Cr3C2 [Cmcm] by r²SCAN -> (ρλ)_max (worst transport axis) 71.6 ×10⁻¹⁶ Ω m²
Ti$_2$Nb$_6$Sn [C2/m] by r²SCAN -> (ρλ)_max (worst transport axis) 17.3 ×10⁻¹⁶ Ω m²